{"formula": "aqueous [WCl₂(OH)₃(H₂O)]⁻ ion", "case": "octahedral coordination, spin triplet", "xc": "B3LYP-D4/C-PCM with no outer waters", "largest harmonic vibrational wave number ν̃ [cm-1]": 3819}
{"formula": "Sn(C₆H₄O₂)(OH)₄²⁻ ion in water solution", "case": "octahedral, singlet, ligand bound by 2 phenolic O; ligand, in any protonation state: catecholate", "xc": "B3LYP-D4/C-PCM with no outer waters", "largest harmonic vibrational wave number ν̃ [cm-1]": 3803}